Simulation summary

Compound; Space group; System; Method; Result
GaInP2; P3m1, #156; -1.5% equibiaxial strain in (0001); MACE-MPA-0+D3(BJ) (machine-learned potential); min. optical phonon freq. at Γ (imag. as negative) 44.13 cm⁻¹
ZrGe2WO8; Cmm2, #35; -; MACE-MPA-0 (machine-learned potential); min. optical phonon freq. at Γ (imag. as negative) 87.91 cm⁻¹
CdHgSe2; P-4m2; on the lattice of ZnHgSe2; PET-OMAD-S (machine-learned potential); min. optical phonon freq. at Γ (imag. as negative) -32.22 cm⁻¹
Al2GaBSb4; Pmm2, #25; -; MACE-MPA-0 (machine-learned potential); min. optical phonon freq. at Γ (imag. as negative) 52.81 cm⁻¹
AuPt; P-6m2, #187; +0.75% equibiaxial strain in (0001); EAM (force field); min. optical phonon freq. at Γ (imag. as negative) 67.28 cm⁻¹
ThCN; C2/m, #12; biaxially strained by +2% in the (100) plane, cell otherwise fixed; PBEsol; "min. optical phonon freq. at Γ (imag. as negative) 92.04 cm⁻¹; average high-frequency dielectric constant 7.240; zero-frequency electronic refractive index (directional average) 2.691"
GaAs; P63mc; on the lattice of InAs; revPBE; min. optical phonon freq. at Γ (imag. as negative) 57.65 cm⁻¹
CdCa3O4; Cmmm, #65; [100] axis strained uniaxially by -1%; PBEsol; "min. optical phonon freq. at Γ (imag. as negative) 112.5 cm⁻¹; average high-frequency dielectric constant 4.288; zero-frequency electronic refractive index (directional average) 2.071"
Li2BiAsF12; P-1; -; SevenNet-l3i5 (machine-learned potential); min. optical phonon freq. at Γ (imag. as negative) 53.21 cm⁻¹
GaAlSc3N5; Imm2, #44; +2.25% equibiaxial strain in (010); r2SCAN; "min. optical phonon freq. at Γ (imag. as negative) 99.51 cm⁻¹; average high-frequency dielectric constant 8.080; zero-frequency electronic refractive index (directional average) 2.842"
CuPt-ordered Ga2PAs; -; -; SevenNet-l3i5 (machine-learned potential); min. optical phonon freq. at Γ (imag. as negative) 74.06 cm⁻¹
PdPtNi2; Pmmm, #47; -; EAM (force field); min. optical phonon freq. at Γ (imag. as negative) 82.28 cm⁻¹
CrSe2O6; P2_1/c, #14; -; PET-OMat-S (machine-learned potential); min. optical phonon freq. at Γ (imag. as negative) 67.10 cm⁻¹
WZrO2; P-6, #174; -; PET-OMat-S (machine-learned potential); min. optical phonon freq. at Γ (imag. as negative) -117.0 cm⁻¹
PbI2; -; sheet, both in-plane lattice constants changed by -1%; PBEsol; min. optical phonon freq. at Γ (imag. as negative) 65.21 cm⁻¹
GaAgSeTe; Fmmm, #69; -; PET-OMat-S (machine-learned potential); min. optical phonon freq. at Γ (imag. as negative) -55.37 cm⁻¹
MoCrS4; P-6m2; +2.4% biaxial strain in the (0001) plane; r²SCAN+rVV10; min. optical phonon freq. at Γ (imag. as negative) 32.05 cm⁻¹
SnPdMgLi; F-43m, #216; -; PET-OMat-S (machine-learned potential); min. optical phonon freq. at Γ (imag. as negative) 122.3 cm⁻¹
Al2BiLaO6; P4/mmm, #123; -; SevenNet-l3i5+D3(BJ) (machine-learned potential); min. optical phonon freq. at Γ (imag. as negative) -122.4 cm⁻¹
3C-SiC; -; +1.5% equibiaxial strain in (001); PBEsol+D3; min. optical phonon freq. at Γ (imag. as negative) 792.2 cm⁻¹
V2Ti4HfN7; R3m, #160; -; SevenNet-l3i5 (machine-learned potential); min. optical phonon freq. at Γ (imag. as negative) 69.44 cm⁻¹
AlGa2InAs4; P-4m2, #115; [100] axis strained uniaxially by -3.6%; GFN1-xTB (tight binding); min. optical phonon freq. at Γ (imag. as negative) 25.39 cm⁻¹
Ga2S2Te; I4_1md, #109; -; PBEsol; "min. optical phonon freq. at Γ (imag. as negative) 47.20 cm⁻¹; average high-frequency dielectric constant 6.833; zero-frequency electronic refractive index (directional average) 2.614; optical birefringence (extraordinary minus ordinary) -0.088"
wurtzite InAs; -; +0.5% equibiaxial strain in (11-20); GFN1-xTB (tight binding); min. optical phonon freq. at Γ (imag. as negative) 16.33 cm⁻¹
GeSi7; P-4m2, #115; -; PBE; min. optical phonon freq. at Γ (imag. as negative) 101.8 cm⁻¹
NiTmP; F-43m, #216; -; PET-OMat-S (machine-learned potential); min. optical phonon freq. at Γ (imag. as negative) 197.7 cm⁻¹
Al2Ni; Fm-3m, #225; same cell size and shape as RhAl2; LDA; min. optical phonon freq. at Γ (imag. as negative) 227.3 cm⁻¹
HfW5Si9; Fmm2, #42; -; PET-OMat-S (machine-learned potential); min. optical phonon freq. at Γ (imag. as negative) 44.61 cm⁻¹
TiCs4GeCl12; R-3m, #166; -; r2SCAN; "min. optical phonon freq. at Γ (imag. as negative) 28.07 cm⁻¹; average high-frequency dielectric constant 2.880; zero-frequency electronic refractive index (directional average) 1.697"
NiHfGe2; Pmc2_1, #26; -; PBE; min. optical phonon freq. at Γ (imag. as negative) 53.60 cm⁻¹
L10 PdPt; -; biaxially strained by -1.5% in the (001) plane, cell otherwise fixed; EAM (force field); min. optical phonon freq. at Γ (imag. as negative) 130.9 cm⁻¹
MnPtO4; Cmmm, #65; -; PET-OMat-S (machine-learned potential); min. optical phonon freq. at Γ (imag. as negative) -70.05 cm⁻¹